La₆MoO₁₂ (No. 148) by r2SCAN → bulk modulus K 130 GPa
Cs6Hg4Cd (P63mc) by r2SCAN+rVV10 → net magnetization 0.0 μB per atom
Sc₂CoZn (No. 123) by r2SCAN → bulk modulus K 88 GPa
Nb₂Zn₃Al (No. 166) by r2SCAN → shear modulus G 108 GPa, Young's modulus 263 GPa
Y12Ni6Cd (Im-3), (310) surface by r2SCAN → γ_surf 1.2 J m⁻²
Li₁₁ZrSb₅ (No. 8) by r2SCAN → shear modulus G 23 GPa, Young's modulus 56 GPa
ordered Sn₀.₇₅Ge₀.₂₅O₂ (No. 154) by HSE06 → calculated lowest direct bandgap 4.00 eV, D_calc 4.51 g cm⁻³, energy relative to competing phases 264 meV atom⁻¹
ErSiO (No. 166) by r2SCAN+rVV10 → shear modulus G 76 GPa, Young's modulus 188 GPa
(101̄0)-oriented YAuO₂ surface (No. 194) by r2SCAN → ionization potential (IP) 5.6 eV
HfTi4N (C2/c), (100) surface by PBEsol → WF 3.7 eV
Tl₂Ti₂O₅ (No. 12) by r2SCAN+rVV10 → D_calc 6.78 g cm⁻³, energy relative to competing phases 42 meV atom⁻¹, cohesive energy 5.69 eV per atom
orthorhombic Sr2Si (Pnma) by r2SCAN+rVV10 with independent particles and HSE06's gap, where absorption reaches 1 per μm → photon energy at which the absorption coefficient reaches 1 μm⁻¹ 0.82 eV
orthorhombic ZnSnN2 (Pna21) by G0W0 from r2SCAN → calculated minimum direct G0W0 band gap without excitonic effects 1.35 eV
CuBe₂GaTe₄ (No. 121) by derived from AMSET without the carriers' screening of phonons (r2SCAN's bands fitted to HSE06's, with spin-orbit coupling), and from the phonons' Boltzmann equation (r2SCAN+rVV10) → peak n-type ZT at 900 K with the lattice thermal conductivity scaled from 300 K 0.168
scheelite-type hafnium germanate by r2SCAN+rVV10 → r2SCAN-BTE κl ∥ a at room temperature 14.58 W m⁻¹ K⁻¹, κ_lat,b (300 K, BTE, r2SCAN) 14.58 W m⁻¹ K⁻¹, phonon thermal conductivity along the c axis at room temperature from r2SCAN Boltzmann transport calculations 10.55 W m⁻¹ K⁻¹, phonon MFP at 50% of cumulative κL at room temperature from the Boltzmann transport equation with r2SCAN 61.2 nm, isotopically pure average lattice thermal conductivity at room temperature (r2SCAN, BTE) 13.37 W m⁻¹ K⁻¹, 4-phonon to total scattering rate ratio for heat-carrying modes (phonon BTE, r2SCAN, 300 K) 2.0 %
Cu₂GaAlSe₄ (No. 82) by Boltzmann equation in r2SCAN → ratio of coherence conductivity κc to total lattice thermal conductivity κL at room temperature (BTE with the r2SCAN functional) 1.46 %, κL,max/κL,min at room temperature (r2SCAN, BTE) 1.00, 300 K lattice thermal conductivity (LTC) in the lowest-κ direction from r2SCAN Boltzmann transport calculations 6.78 W m⁻¹ K⁻¹, average phonon linewidth-to-frequency ratio at room temperature from the Boltzmann transport equation with r2SCAN 1.74 %, BTE-calculated mean phonon thermal conductivity κph at room temperature using the r²SCAN functional 6.79 W m⁻¹ K⁻¹